Calculated properties

- Hg PKA in InAs (ε = −2%): GGA-PBEsol pair's relaxation volume -19.4 Å³
- Cd knocked out of GaSb at −2.2% strain: GGA-PBEsol pair's relaxation volume -18.9 Å³
- Sn PKA in GaSb (ε = −1.15%): GGA-PBEsol pair's relaxation volume -15.3 Å³